Compound	Case	Method	Remark	Result
α-cristobalite SiO2(101) with 4.9 single silanols per nm²	bis(cyclopentadienyl)ruthenium adsorbed, 1.63 nm² cell	transition-state theory on r2SCAN+rVV10	not checked against measurements	activation energy for molecular desorption from the Arrhenius equation at 250 °C 0.71 eV; log10 of the prefactor of molecular desorption in s⁻¹ at 250 °C 16.5; log10 of the rate coefficient for molecular desorption in s⁻¹ at 150 °C 8.1; log10 of the rate coefficient for molecular desorption in s⁻¹ at 250 °C 9.7; log10 of the rate coefficient for molecular desorption in s⁻¹ at 350 °C 10.8; log10 of the rate coefficient for molecular desorption in s⁻¹ at 450 °C 11.5
amorphous HfO2 with 6.7×10¹⁴ OH/cm²	reaction C8H17S* + H2O → OctSH + OH* at a full inhibitor layer of 1-octanethiol (bound by OctSH + OH* → C8H17S* + H2O; 4.2 per nm²), 1.19 nm² cell, gas at 10 Pa	transition-state theory on r2SCAN+rVV10	this method missed its lab check on layers' densities and losses; one patch of a glass that a learned potential made	log10 of the first-order rate constant for desorption of the gaseous product in s⁻¹ at 250 °C 4.9; base-10 logarithm of the reactive sticking coefficient, 250 °C -1.1
clean TiN(100)	MoCl5 adsorbed on a full inhibitor layer of phenol (bound by phenol → C6H5O* + ½ H2; 5.6 per nm²), less one molecule per cell,, 1.78 nm² cell	r2SCAN+rVV10	not checked against measurements; its electronic state is in doubt; the adsorbed precursor has a lower state, perhaps behind a barrier; the adsorbed precursor is ionized, so this holds only at about one per cell	adsorption energy for molecular (undissociated) adsorption, negative if favourable -1.80 eV
clean W(110)	ZrCl4 adsorbed on a full inhibitor layer of aniline (bound by aniline → C6H6N* + ½ H2; 2.7 per nm²), less one molecule per cell,, 1.48 nm² cell, gas at 10 Pa	transition-state theory on r2SCAN+rVV10	not checked against measurements; with estimated vibrations	log10 of the equilibrium fractional coverage by the intact molecule at 250 °C, ignoring reactions 0.0